Compound & System & Theory & Remark & Transition-state energy relative to the separated reactants [eV] & Activation barrier from the adsorbed state [eV] & TS energy on the inhibited surface relative to that on the uninhibited surface, each at its best site [eV] \\
\hline
amorphous SiO₂ film surface with an areal OH density of 4.1/nm² & reaction O-H* + Ti(NMe2)4 → O-Ti(NMe2)3* + HNMe2 (Ti(NMe2)4 = tetrakis(dimethylamido)titanium) at a full inhibitor layer of acetic acid (bound by AcOH + OH* → C2H3O2* + H2O; 3.4 per nm²), cell footprint 1.45 nm² & HSE06-D3(BJ)//r2SCAN+rVV10 & not checked against measurements; from a constrained structure, not a true saddle; one patch of a glass that a learned potential made; the slab has a lower form & 0.49 & 1.24 & 1.82 \\